Calculations on a surface Ga atom (bonded to 3 As, and to Br of the adsorbate; 0.2 Å below the adsorbate-free surface's top heavy atom) beside reacted HBr (split into Br (on Ga) and H (on As)) on clean (110) surface of GaAs (adsorbed at an areal density of 0.74/nm²) with r2SCAN ΔSCF on r2SCAN+rVV10 geometries (remark: its lab check passed, but had no case like this; its calibration, in a metal, may not carry over; other products may be lower) yield a Ga 2p3/2 core ionization energy (relative to the vacuum level of the surface with no adsorbate, calibrated using one experimental peak) of 1121.57 eV.
With PBEsol + Kubo-Greenwood, we obtain for randomly placed Au vacancies in AuAl2 (Fm-3m) (5.8 per 100 lattice sites, or 17% of the Au sites, atoms at rest, averaged over directions) (remark: not checked against measurements; spin-orbit coupling, which is left out, would probably raise it; many defects may have changed form on relaxing) a residual resistivity ρ0 of 24.7 micro-ohm cm and a residual electrical resistivity normalized by defect concentration of 4.3 μΩ cm per % of sites.
With DFT (PBEsol), we obtain for wurtzite GaN with 16.7% Mg and 16.7% Si on the cation sublattice ((0001) film, equibiaxial strain 0%, one SQS realization, cell contents Ga32Mg8Si8N48) (remark: not checked against measurements) a low-frequency dielectric constant for E ⊥ c, clamped cell of 10.07 and a static relative permittivity εr along c at constant strain of 11.14.
With ωB97X-D3(BJ), we obtain for the Rh(CH2CHCH2)3 + BH3 → RhH(CH2CHCH2)2 + BH2CH2CHCH2 TS (ligand exchange, gas phase) (spin multiplicity 1, reaction step 1/2) a magnitude of the imaginary vibrational frequency of 141 1/cm, a r(Rh–B) for the extra bond linking the two reactants of 2.77 Å, a Rh-B MBO (additional reactant–reactant bond) of 0.14 and a sum of Hirshfeld atomic charges Σq over the fragment from reactant 1 of 0.39 e.